Calculated properties

When amorphous Sb53Te47 is calculated with r2SCAN with HSE06's shift (remark: a learned potential made the glass), the refractive index at 1550 nm is 5.468. We ran HSE06 on a-Y-Si-Al-Ta-O (cation ratio Y:Si:Al:Ta = 36:28:22:14) (remark: a learned potential made the glass) and found that its calculated bandgap with tail states is 5.46 eV. When amorphous gallium-germanium-tellurium-selenium (24 at.% Ga, 34 at.% Ge, 20 at.% Te and 22 at.% Se) is calculated with r2SCAN with HSE06's shift (remark: a learned potential made the glass), the refractive index at 1550 nm is 3.871. We ran r2SCAN with HSE06's shift on a-Si-Al-O (cation ratio Si:Al = 75:25) (remark: a learned potential made the glass) and found that its calculated Tauc gap is 6.78 eV and its refractive index at 633 nm is 1.490. When amorphous germanium-antimony-selenium (35 at.% Ge, 15 at.% Sb and 50 at.% Se) is calculated with r2SCAN (remark: a learned potential made the glass), the total dielectric constant (electronic + ionic) is 23.7. When amorphous boron-carbon-nitrogen (50 at.% B, 18 at.% C and 32 at.% N, 2.855 g/cm3) is calculated with r2SCAN with HSE06's shift (remark: a learned potential made the glass; this method failed a lab check: refractive index), the refractive index at 633 nm is 2.582. When amorphous Ge15Te44S36Se5 is calculated with r2SCAN with HSE06's shift (remark: a learned potential made the glass), the refractive index at 1550 nm is 3.300. When a-Si20.7Y12.2Al7.7O35.6N23.8 is calculated with r2SCAN+rVV10 (remark: a learned potential made the glass), the gravimetric density is 3.720 g/cm3, the Young's modulus (Y) is 133 GPa, the avg. CN of cations is 4.75, the average bond length d_avg is 1.975 Å and the E_form is -2.50 eV per atom. We ran r2SCAN with HSE06's shift on a-Zn-Ge-W-O (cation ratio Zn:Ge:W = 55:28:17) (remark: a learned potential made the glass) and found that its calculated Tauc gap is 3.92 eV and its refractive index at 633 nm is 1.907. We ran r2SCAN on tungsten-tantalum-boron amorphous alloy (50 at.% W, 24 at.% Ta and 26 at.% B) (remark: a learned potential made the glass) and found that its gravimetric density is 16.20 g/cm3 and its E_form is 0.0239 eV per atom. We ran r2SCAN with HSE06's shift on a-Hf-Si-Y-O (cation ratio Hf:Si:Y = 59:29:12) (remark: a learned potential made the glass) and found that its calculated Tauc gap is 5.76 eV and its refractive index at 633 nm is 1.905. We ran r2SCAN+rVV10 on a-Si29B7.7O50.6N12.7 (remark: a learned potential made the glass) and found that its gravimetric density is 2.271 g/cm3, its Young's modulus (Y) is 78.2 GPa, its avg. CN of cations is 3.78, its average bond length d_avg is 1.608 Å and its E_form is -2.44 eV per atom. When a-Al-Mg-Si-O (cation ratio Al:Mg:Si = 40.5:36:23.5) is calculated with HSE06 (remark: a learned potential made the glass), the calculated bandgap with tail states is 5.21 eV. We ran r2SCAN with HSE06's shift on amorphous germanium-antimony-selenium (16 at.% Ge, 9 at.% Sb and 75 at.% Se) (remark: a learned potential made the glass) and found that its refractive index at 1550 nm is 2.658. We ran r2SCAN on a-Si34.5Al2.2O45.6N17.7 (remark: a learned potential made the glass) and found that its total dielectric constant (electronic + ionic) is 5.08. We ran r2SCAN on amorphous germanium-arsenic-antimony-sulfur (44 at.% Ge, 20 at.% As, 6 at.% Sb and 30 at.% S) (remark: a learned potential made the glass) and found that its total dielectric constant (electronic + ionic) is 20.4. When amorphous Si20Ge13S67 is calculated with r2SCAN+D3 (remark: a learned potential made the glass), the E_form is -0.491 eV per atom. When amorphous germanium-tellurium-selenium (30 at.% Ge, 36 at.% Te and 34 at.% Se) is calculated with r2SCAN (remark: a learned potential made the glass), the total dielectric constant (electronic + ionic) is 15.8. We ran HSE06 on amorphous germanium-tellurium-sulfur (18 at.% Ge, 45.9 at.% Te and 36.1 at.% S) (remark: a learned potential made the glass) and found that its calculated E_gap (excl. tail states) is 1.73 eV. We ran r2SCAN on amorphous germanium-antimony-selenium (15 at.% Ge, 20 at.% Sb and 65 at.% Se) (remark: a learned potential made the glass) and found that its total dielectric constant (electronic + ionic) is 15.5. When a-SiN1.174 (3.144 g/cm3) is calculated with r2SCAN (remark: a learned potential made the glass), the total dielectric constant (electronic + ionic) is 9.76. We ran a learned potential on amorphous Mg41Al35Ta17Si7 oxide and found that its specific mass is 4.173 g/cm3, its atomic density is 82.50 atoms/nm³ and its cation coordination number (average) is 4.804. We ran r2SCAN with HSE06's shift on a-Zn-W-Sn-In-O (cation ratio Zn:W:Sn:In = 60:20:11:9) (remark: a learned potential made the glass) and found that its calculated Tauc gap is 3.33 eV and its refractive index at 633 nm is 2.015. When a-(Zr0.67Ti0.33)O2 is calculated with r2SCAN+rVV10 (remark: a learned potential made the glass), the gravimetric density is 5.027 g/cm3, the Young's modulus (Y) is 135 GPa, the avg. CN of cations is 6.27, the average bond length d_avg is 2.077 Å and the E_form is -3.54 eV per atom.